Computed values

Within r²SCAN+rVV10, HfTiW2O8 in Cm (remark: doubtful: it includes the strain energy of another functional's geometry) is found to have a mixing energy relative to HfWO4 and TiWO4 in the C2/m structure of 9.930 meV/atom.
Within DFT (PBEsol), the Mg-La-Pt compound Mg2LaPt2 in I4/mmm is found to have an average volume per atom of 20.7 Å3/atom.
The neutral point defect Mo_Pt in Mo-Pt-Al compound Mo6PtAl in P-4m2 (supercell size: 32 atoms) was studied in HSE06 hybrid DFT, where its density of states N(E) averaged over approximately EF ± 0.4 eV equals 0.547 states/eV per atom.
InAl2PSb2 in P3m1 was studied in DFT (PBEsol), where its single-crystal elastic constant C33 equals 110.8 GPa, its single-crystal elastic constant C44 equals 24.30 GPa, its Poisson's ratio νH in the Hill approximation equals 0.290, its empirically estimated Vickers hardness equals 4.108 GPa, its longitudinal wave velocity of the polycrystalline aggregate equals 4.559 km/s and its transverse sound velocity vt of the polycrystalline aggregate equals 2.481 km/s.
Within HSE06 hybrid DFT, the Mg-La-Y compound MgLa2Y in C2/m is found to have a density of states N(E) averaged over approximately EF ± 0.2 eV of 1.014 states/eV per atom.
Within HISS, a sheet of CoCl3 in C2/m (3 layers) (remark: doubtful) is found to have a conduction-band effective mass of 4.48 m_0.
Within DFT (PBEsol), Co3AgCu2 in Pm is found to have a density of states N(E) averaged over approximately EF ± 0.4 eV of 0.912 states/eV per atom, a spin polarization near the Fermi level of -65.62 %, an arithmetic mean of the Voigt and Reuss shear moduli of 71.38 GPa, a VRH Young's modulus of 188.8 GPa, a largest single-site spin moment (m_max) of 1.677 μ_B and a Poisson's ratio νH in the Hill approximation of 0.323.
Within DD-r²SCANH, Au substituting for Zn (site 3 of 5) in MgZn5S5Se in Pm (1 in 20) is found to have a computed maximum bandgap in the neighbourhood of the Fermi energy of 2.236 eV, a M_tot per cell of 1 μ_B and a largest single-site spin moment (m_max) of 0.294 μ_B.
Within HSE06 hybrid DFT, the C14 Laves phase Mg2Eu (10-10) surface (d_slab = 5.4 Å) is found to have a magnetic moment of 2.42 μB/atom.
Ba3SiO5 in P-43m was studied in DFT (PBEsol), where its onset energy of strong light absorption (abs. coeff. 10/μm) equals 4.874 eV, its reflectance at 589 nm equals 11.16 %, its refractive index n (λ = 589 nm) equals 2.003, its optical extinction coefficient at a wavelength of 589 nm equals 0.000, its refractive index n (λ = 193 nm) equals 2.474 and its optical extinction coefficient at a wavelength of 193 nm equals 0.909.
The neutral point defect O_i in magnesium tin oxide (MgSnO2) in Aem2 (32-atom cell, μi = μi(pure element)) was studied in r2SCAN meta-GGA (remark: doubtful: it includes the strain energy of another functional's geometry), where its energy of formation equals -0.81 eV.
Within AM05, a neutral Al-on-Ag antisite in TiCoAgAl in P4mm (32-atom cell, from the pure elements) (remark: doubtful: it includes the strain energy of another functional's geometry) is found to have an energy of formation of -0.14 eV.
The (101) surface of Hf5PtZn4 in P4/mmm (12.9 Å film) was studied in HSE06 hybrid DFT, where its computed VBM–CBM gap equals 0.00 eV.
tantalum vanadium gallium germanide (Ta2V2GaGe) in C2/m was studied in r2SCAN meta-GGA, where its average volume per atom equals 15.0 Å3/atom.
Within PET-OMat-S (machine-learned potential), the (11-20) surface of TiTa2WN4 in P3m1 (4.3 Å film) is found to have a γ_surf of 2.46 J/m^2.
The neutral point defect Ga_Ti (site 2 of 2) in Ti4GaSiC2 in P-6m2 (32-atom cell, μi = μi(pure element)) was studied in PET-OMat-S (machine-learned potential), where its energy of formation equals 3.00 eV.